Computed values

We ran PET-OMAD-S (machine-learned potential) on the (010) surface of WGeAs [C2/m] (9.8 Å film) and found that its surface energy is 1.8 J m-2.
When the (11-20) trigonal BaMnWO6 surface [P312] (d_slab = 7.6 Å) is calculated with HSE06, the electron affinity (EA) is 4.4 eV.
We ran HSE06 on triclinic Li3Hg2In3Se6S2 [P1] and found that its bulk modulus K is 39 GPa.
When the (110) monoclinic Mg2Si3O8 surface [C2/m] (d_slab = 4.7 Å) is calculated with optB88-vdW (remark: doubtful: it includes the strain energy of another functional's geometry), the surface energy is 1.2 J m-2.
We ran PBEsol on the (100) surface of YPt3As [I4mm] (8.0 Å film) and found that its N(E) within ~0.2 eV of E_F is 0.626 states/eV per atom.
We ran PET-OMat-S (machine-learned potential) on Hf substituting for Nb in NbIr [P4/mmm] (1 in 16) and found that its substitution energy E_sub is -0.7 eV.
We ran r²SCAN+rVV10 on CdGeAsP [I212121] and found that its strong-absorption onset (α = 10 μm⁻¹) is 1.776 eV, its power reflection coefficient at 589 nm is 42.71 %, its index of refraction n for 589 nm light is 4.161, its extinction coefficient k at 589 nm is 1.555, its index of refraction n for 193 nm light is 1.445 and its extinction coefficient k at 193 nm is 2.397.
When a neutral In vacancy (next to 1 As and 3 Sb) in In3Al4AsSb6 [R3m] (42-atom cell) is calculated with HSE06 (remark: doubtful), the cell spin magnetic moment is 0.998 Bohr magnetons and the maximum local spin moment is 0.086 Bohr magnetons.